DFT results

monoclinic K2H4PN in Pm, Ba_K center (14-fold site), 1 in 8 | GGA-PBE | substitution energy E_sub: -0.17 eV
ZrTiO4 in C2/m, (100) surface, 10.3 Å film | GGA-PBE | electron affinity (EA): 4.02 eV
rhombohedral Al2NP in R3m, N_i× center, 28-atom cell, from the pure elements | PET-OMat-S (machine-learned potential) | E_form: 1.32 eV
monoclinic ScNbSe4 in P2/m | PET-OMat-S (machine-learned potential) (remark: doubtful: it includes the strain energy of another functional's geometry) | formation enthalpy: -1.05 eV per atom
tetragonal PtNi3Al4 in P4/mmm, (110) surface, 6.1 Å film | r²SCAN+rVV10 | vacuum work function: 4.94 eV
orthorhombic RuIrNiCu in Pmm2, (110) surface, 4.4 Å film | GGA-PBEsol (remark: doubtful: it includes the strain energy of another functional's geometry) | γ_surf: 2.38 J/m^2
orthorhombic TaNbP2 in Imm2 | GGA-PBEsol | mean atomic volume: 15.5 Å^3/atom
hexagonal NaAgSn in P63/mmc, In_Sn center, 1 in 12 | PBE+D3(BJ) | density of states N(E) averaged over approximately EF ± 0.4 eV: 0.367 states/eV per atom
tetragonal Rb2ClI in P4/mmm, Te_Cl center, 1 in 8 | GGA-PBEsol | lattice constant a: 4.190 Å | lattice parameter c: 8.223 Å | mean dopant-site bond length (CN = 8): 3.641 Å | per-atom volume change ΔV/V0: 2.588 %
trigonal Si6Ge5Sn in P3m1, Mn_Si center (site 4 of 6), 1 in 18 | GGA-PBE | total spin moment per cell: 3 μB | highest spin moment of any atom: 3.599 μB
rhombohedral Pb4SnSe4Te in R3m, (11-20) surface, 8.7 Å film | WC (remark: doubtful: it includes the strain energy of another functional's geometry) | γ_surf: 0.40 J/m^2
monoclinic CdSn2O3 in C2/m, (100) surface, 9.1 Å film | PBE0@PBE | electron affinity (EA): 2.38 eV